Simulation summary

When the reaction N-[C3H7Cl2Si]* + HfCp(NMe2)3 → N-Hf(C5H5)(NMe2)2* + [C3H7Cl2Si]NMe2 (HfCp(NMe2)3 = (cyclopentadienyl)tris(dimethylamido)hafnium) at a full inhibitor layer of trichloro(propyl)silane (bound by Si(nPr)Cl3 + H* → SiC3H7Cl2* + HCl; 2.6 per nm²) on amorphous Si3N4 with 4.3 NH2 and 4.3 NH per 100 Å² of surface (1.16 nm² cell) is calculated with rev-vdW-DF2//r²SCAN+rVV10 (remark: not checked against measurements; from a constrained structure, not a true saddle; its edge-sharing tetrahedra may be unusually reactive; one patch of a glass that a learned potential made; the slab has a lower form), the transition-state energy (relative to the separated reactants) is 6.50 eV and the activation barrier (from the adsorbed state) is 7.19 eV.